DFT results

ordered Mg$_{0.2}$Cd$_{0.8}$S [I$\bar{4}$m2]
functional: WC
theoretical direct band gap: 1.474 eV

VLiNaKSe$_{4}$ [I$\bar{4}$]
functional: r2SCAN-L
mean atomic volume: 27 Å^3/atom

BiOsNb [F$\bar{4}$3m]
functional: r2SCAN meta-GGA
density: 12.97 g/cm^3
mean NN distance: 2.735 angstrom
a: 6.316 angstrom
⟨d$_{NN}$⟩ (Bi site, 4-fold coordination): 2.735 angstrom

Al$_{2}$Sc$_{6}$CN [Fm$\bar{3}$m], +2.4% uniaxial strain along [111], other dimensions held
functional: rev-vdW-DF2
density of states within about 0.2 eV of the Fermi energy: 0.350 states/eV per atom